First-principles data

1. adsorbed cyclo-C(CH)CCCCHCH on the (10-15) surface of ruthenium: rev-vdW-DF2 net QTAIM charge on the adsorbate -1.28 e, adsorption-induced work function change at a coverage of one adsorbate per 1.35 nm² -0.33 eV, highest harmonic wavenumber of the adsorbate 3078 1/cm
2. Mo(C6H6)(ads) on Mo(111): rev-vdW-DF2 net QTAIM charge on the adsorbate -0.08 e, adsorption-induced work function change at a coverage of one adsorbate per 1.2 nm² -0.54 eV, highest harmonic wavenumber of the adsorbate 3105 1/cm
3. RhCl on Cl-precovered Rh(211) (3.7 Cl/nm²), in-plane cell area 1.07 nm²: rev-vdW-DF2 net QTAIM charge on the adsorbate -0.17 e, work function shift upon adsorption -0.05 eV, highest harmonic wavenumber of the adsorbate 240 1/cm
4. HexSH adsorbed on amorphous SiO2 with 4.1 F per nm², not dissociated, surface concentration 0.69E14 cm-2: r²SCAN+rVV10 (remark: one small patch, and a learned potential made the glass; the surface is metastable, as it has a lower form) net atoms-in-molecules (Bader) charge on the adsorbate 0.04 e, ΔE_vac on adsorption -0.23 eV
5. NbCl5 on am-HfO2 with a surface OH concentration of 6.7×10¹⁴ cm⁻², not dissociated, surface concentration 0.84E14 cm-2: r²SCAN+rVV10 (remark: one small patch, and a learned potential made the glass; a bond of the surface opens) net atoms-in-molecules (Bader) charge on the adsorbate -0.34 e, ΔE_vac on adsorption 1.65 eV
6. cyclo[CH2CH2CH2CH2CH2CH2CH2CH] adsorbed on Ir(211): rev-vdW-DF2 net QTAIM charge on the adsorbate -0.04 e, adsorption-induced work function change at a coverage of one adsorbate per 1.09 nm² -0.96 eV, highest harmonic wavenumber of the adsorbate 2971 1/cm
7. H2Se on the 2×1 Si(100) surface, each dimer half OH- and half H-terminated, with the OH ends all on one side of the row, not dissociated, surface concentration 0.85E14 cm-2: r²SCAN+rVV10 net atoms-in-molecules (Bader) charge on the adsorbate 0.04 e, ΔE_vac on adsorption 0.12 eV